DFT results

1. monoclinic HfO2 (P21/c), interstitial O, net spin 1 μB at charge +1 and 0 μB at charge 0: HISS (remark: such values missed their lab check) Franck–Condon relaxation energy in charge state +1 after a vertical transition from charge state 0 1.57 eV, Franck–Condon relaxation energy in charge state 0 after a vertical transition from charge state +1 1.93 eV